At the HISS + transition-state theory with r2SCAN prefactors level, an O vacancy in amorphous InGaZnO4 of low density (4.75 g/cm³) (168-atom sample no. 4) (remark: a learned potential made the glass; not checked against measurements; corrected for the glass's own relaxation) shows a log10(D [cm²/s]) (q = +2, T = 100 °C) of -22.4, a log10(D [cm²/s]) (q = +2, T = 200 °C) of -18.0, a log10(D [cm²/s]) (q = +2, T = 300 °C) of -15.1 and a log10(D [cm²/s]) (q = +2, T = 400 °C) of -13.1.